compound  space group  system  method  remark  result
Cd₂SnSe₂Te  I4/mmm, tetragonal  -  GGA-PBE  -  average DOS within approximately ±0.2 eV of the Fermi level 0.225 states/eV per atom
PtPdNi₂Si₄  Pm, monoclinic  -3.6% biaxial strain in the (010) plane  LDA+SOC  -  average DOS within approximately ±0.2 eV of the Fermi level 0.320 states/eV per atom
Co₄GeSi  P6̄m2, hexagonal  -  r²SCAN  -  average DOS within approximately ±0.2 eV of the Fermi level 0.812 states/eV per atom
SnPtSe₄  P3̄m1, trigonal  -  PBE+D3(BJ)  -  average DOS within approximately ±0.2 eV of the Fermi level 0.164 states/eV per atom
ZrTi2N3  P-3m1  -  GGA-PBEsol  -  average DOS within approximately ±0.2 eV of the Fermi level 0.354 states/eV per atom
CdAsTe3  C2/m  -2% biaxial strain in the (001) plane  PBE+D3(BJ)  doubtful  average DOS within approximately ±0.2 eV of the Fermi level 0.237 states/eV per atom
PtTiSi₂  Pmn2₁, orthorhombic  -  AM05  -  average DOS within approximately ±0.2 eV of the Fermi level 0.353 states/eV per atom
CoAgAl₂  P4/mmm, tetragonal  -3% biaxial strain in the (001) plane, other dimensions held  GGA-PBE  -  average DOS within approximately ±0.2 eV of the Fermi level 0.372 states/eV per atom; spin polarization around the Fermi energy 15.03 %; max. atomic spin moment m_s 0.422 Bohr magnetons
Sr₂HfRuO₆  I4/m, tetragonal  +2% biaxial strain in the (100) plane  LDA  -  average DOS within approximately ±0.2 eV of the Fermi level 0.340 states/eV per atom; spin polarization around the Fermi energy -62.04 %; max. atomic spin moment m_s 1.152 Bohr magnetons
CuPt7  Fm-3m  -  GGA-PBEsol  doubtful  average DOS within approximately ±0.2 eV of the Fermi level 1.172 states/eV per atom
CsCl-type TiRu  -  -  GGA-PBEsol  -  average DOS within approximately ±0.2 eV of the Fermi level 0.255 states/eV per atom; average Fermi velocity 7.072 10⁵ m/s
CuGeSb₂S₅  P3m1, trigonal  +1% biaxial strain in the (0001) plane  rev-vdW-DF2  -  average DOS within approximately ±0.2 eV of the Fermi level 0.477 states/eV per atom; strain energy per atom 1.314 meV per atom; average in-plane stress (tensile positive) 1.036 GPa
Hf₃AuZn₂  P3̄m1, trigonal  +3% uniaxial strain along [0001]  GGA-PBEsol  -  average DOS within approximately ±0.2 eV of the Fermi level 0.884 states/eV per atom; strain energy per atom 5.200 meV per atom; stress along the uniaxial loading direction (positive for tension) 3.176 GPa
LaLi₂In  Fm3̄m, cubic  -  GGA-PBEsol  -  average DOS within approximately ±0.2 eV of the Fermi level 0.275 states/eV per atom; average Fermi velocity 3.733 10⁵ m/s
rock salt TiC  -  -  rSCAN  -  average DOS within approximately ±0.2 eV of the Fermi level 0.131 states/eV per atom
LaRhGe₃  I4mm, tetragonal  +1.2% biaxial strain in the (110) plane  AM05  -  average DOS within approximately ±0.2 eV of the Fermi level 0.329 states/eV per atom
ZrTiV₂N₄  P2/m, monoclinic  -  r²SCAN  doubtful  average DOS within approximately ±0.2 eV of the Fermi level 0.519 states/eV per atom
SiGe  P6₃/mmc, hexagonal  -  SCAN  -  average DOS within approximately ±0.2 eV of the Fermi level 0.343 states/eV per atom; total energy with respect to the Imm2 structure 422.3 meV per atom
YPt2Ga2  I4/mmm  -  optB88-vdW  -  average DOS within approximately ±0.2 eV of the Fermi level 0.538 states/eV per atom
CoNi₂Si₆  P3̄m1, trigonal  -  rVV10  -  average DOS within approximately ±0.2 eV of the Fermi level 0.225 states/eV per atom
breithauptite (NiSb)  P63/mmc  +2% uniaxial strain along [0001], other dimensions held  LDA  -  average DOS within approximately ±0.2 eV of the Fermi level 0.472 states/eV per atom; average Fermi velocity 6.431 10⁵ m/s; strain energy per atom 3.836 meV per atom; stress along the uniaxial loading direction (positive for tension) 4.100 GPa
CaZrPt6B  P4mm  -  GGA-PBEsol  -  average DOS within approximately ±0.2 eV of the Fermi level 0.280 states/eV per atom
C15 HfMo₂  -  -  GGA-PBEsol  -  average DOS within approximately ±0.2 eV of the Fermi level 0.523 states/eV per atom
BaSb₂  P2₁/m, monoclinic  +3% uniaxial strain along [010]  r²SCAN  doubtful  average DOS within approximately ±0.2 eV of the Fermi level 0.138 states/eV per atom